Simulation summary

BEEF-vdW on rev-vdW-DF2 geometries run on clean RuAl(110), ordered monolayer of the phosphonic acid C11H26NO3P (R-PO(OH)2 → RPO3H* + ½ H2, R = 11-aminoundecyl) (remark: not checked against measurements; r2SCAN+rVV10's magnetism here may be an artefact; a small difference, which magnifies errors) finished: grafting energy per additional molecule between grafting densities of 3.19 and 3.99 nm⁻² (negative = favourable) = -1.6 eV
r2SCAN+rVV10 on rev-vdW-DF2 geometries run on bare Pt(111), ordered monolayer of the phosphonic acid C18H39O3P (R-PO(OH)2 → RPO3H* + ½ H2, R = octadecyl) (remark: not checked against measurements; a small difference, which magnifies errors; at one density or more, includes a rearrangement of the surface) finished: grafting energy per additional molecule between grafting densities of 4.28 and 5.00 nm⁻² (negative = favourable) = -3.0 eV